At the r²SCAN level, PaPtGa (F-43m) shows a ρ<sub>calc</sub> of 12.14 g/cc, a ΔE vs. competing phases of 107 meV atom⁻¹, an atomisation energy per atom of 5.78 eV per atom and a N(E<sub>F</sub>) of 0.27 per eV per atom.